CaBa<sub>2</sub>Se<sub>3</sub> in Fddd | DFT-HSE06 | calculated least direct gap 2.74 eV | calculated band gap with spin-orbit coupling 2.60 eV | calculated least direct gap with spin-orbit coupling 2.60 eV